Computed values

## Cs4In3AlSi2P8 in P21212
r2SCAN+rVV10 results
direction-averaged CLTE at 300 K (full QHA with r2SCAN): 16.2 ppm/°C
percentage of the positive CTE contribution offset by negative-Grüneisen modes at 300 K (r2SCAN): 0.00 %

## Zr36Ni11BiN12 in Pmm2, no. 25
r²SCAN results
direction-averaged CLTE at 300 K (full QHA with r2SCAN): 7.6 ppm/°C
percentage of the positive CTE contribution offset by negative-Grüneisen modes at 300 K (r2SCAN): 0.00 %

## 3C-SiC
r²SCAN results
direction-averaged CLTE at 300 K (full QHA with r2SCAN): 2.5 ppm/°C
percentage of the positive CTE contribution offset by negative-Grüneisen modes at 300 K (r2SCAN): 0.00 %
experiment: linear thermal expansion coefficient = 4.2 10⁻⁶/K (3C)